Computed values

crystal  symmetry  system  method  result
NbPd2  Immm  vanadium dopant on a Nb site, site fraction 1/9  DFT-PBEsol  density of states within about 0.4 eV of the Fermi level 0.654 states/eV per atom
(11-20) ZnSiO3 surface  R3m  6.3 Å thin film  hybrid DFT (HSE06)  theoretical band gap 4.56 eV